{"compound": "Ru(cyclo[CH2CHCHCHCHCH]) adsorbed on Ru/Si-terminated CsCl-type RuSi(110) precovered with 14.4 Si per nm²", "system": "cell cross-section 0.97 nm^2", "method": "rev-vdW-DF2", "smallest bond length between Ru of the adsorbate and Si of the surface [Å]": 2.38, "longest Ru–C bond in the adsorbed species [Å]": 2.29, "largest C-C bond length inside the adsorbate [Å]": 1.51}